DFT results

| Formula | Space group | lab value | Method | Result |
|---|---|---|---|---|
| MgRhRuTa | F-43m | - | r²SCAN | electron–phonon coupling constant λ 0.04; relative contribution of the three lowest phonon branches to λ 28 %; critical temperature for superconductivity 0.00 K; superconducting Tc from anisotropic theory 0.00 K; electronic heat capacity coefficient renormalised by electron-phonon coupling 0.75 mJ/(K² mol of formula units); total DOS at the Fermi level (both spins) 0.08 per eV per atom |
| Ga3Ir2Ti3 | P-62m | - | r²SCAN | electron–phonon coupling constant λ 0.31; relative contribution of the three lowest phonon branches to λ 28 %; critical temperature for superconductivity 0.00 K; superconducting Tc from anisotropic theory 0.00 K; electronic heat capacity coefficient renormalised by electron-phonon coupling 6.1 mJ/(K² mol of formula units); total DOS at the Fermi level (both spins) 0.24 per eV per atom |
| sudburyite (PdSb) | - | superconducting temperature = 1.5 K (B8_1) | r²SCAN | electron–phonon coupling constant λ 0.54; relative contribution of the three lowest phonon branches to λ 57 %; critical temperature for superconductivity 0.96 K; superconducting Tc from anisotropic theory 1.2 K; Tc (McMillan) 1.1 K; superconducting transition temperature from the Allen–Dynes formula 1.1 K |
| Sc3Si5 | Fdd2 | - | r²SCAN | electron–phonon coupling constant λ 0.36; relative contribution of the three lowest phonon branches to λ 16 %; critical temperature for superconductivity 0.19 K; superconducting Tc from anisotropic theory 0.22 K; Tc (McMillan) 0.22 K; superconducting transition temperature from the Allen–Dynes formula 0.22 K |
| Ca5Pd6Ge6 | Im-3m | - | r²SCAN | electron–phonon coupling constant λ 0.25; relative contribution of the three lowest phonon branches to λ 5 %; critical temperature for superconductivity 0.00 K; superconducting Tc from anisotropic theory 0.00 K; electronic heat capacity coefficient renormalised by electron-phonon coupling 14 mJ/(K² mol of formula units); total DOS at the Fermi level (both spins) 0.29 per eV per atom |
| Cu3Si | Pmmn | - | r²SCAN | electron–phonon coupling constant λ 0.26; relative contribution of the three lowest phonon branches to λ 23 %; critical temperature for superconductivity 0.00 K; superconducting Tc from anisotropic theory 0.00 K; electronic heat capacity coefficient renormalised by electron-phonon coupling 3.0 mJ/(K² mol of formula units); total DOS at the Fermi level (both spins) 0.25 per eV per atom |
| TaV4W | F-43m | - | PBEsol + SOC | electron–phonon coupling constant λ 0.14; relative contribution of the three lowest phonon branches to λ 14 %; critical temperature for superconductivity 0.00 K; superconducting Tc from anisotropic theory 0.00 K; electronic heat capacity coefficient renormalised by electron-phonon coupling 4.5 mJ/(K² mol of formula units); total DOS at the Fermi level (both spins) 0.27 per eV per atom |
| Al2Zr3 | P42/mnm | - | r²SCAN | electron–phonon coupling constant λ 0.98; relative contribution of the three lowest phonon branches to λ 25 %; critical temperature for superconductivity 8.0 K; superconducting Tc from anisotropic theory 9.3 K; Tc (McMillan) 8.3 K; superconducting transition temperature from the Allen–Dynes formula 8.7 K |